Computed values

Within ωB97X-D3(BJ), the gas-phase reaction NH3 + cyclo[CH2SiH2CH2SiH2] → CH3SiH2CH2SiH2NH2 (second reactant: a molecular model of a carbosilane ring of two Si; surface modeled: a low-k organosilicate) is found to have a reaction entropy at 298 K and 1 bar of -114.7 J/(mol K) and a zero-point contribution to the reaction enthalpy of 7.8 kJ/mol.
A Ga atom (bonded to 4 O; 2.83 Å from the defect) at an O vacancy (charge +2; the missing O was bonded to 1 In, 2 Ga and 1 Zn; nearest metals In at 2.2 Å, Zn at 2.4 Å, Ga at 2.5 Å, Ga at 2.8 Å and In at 3.1 Å) in a-InGaZnO4 cooled at a rate of 3 × 10¹² K/s was studied in LAK on r2SCAN geometries (remark: such values missed their lab check; a learned potential made the glass), where its quadrupole coupling C_Q of ⁷¹Ga equals -13.2 MHz.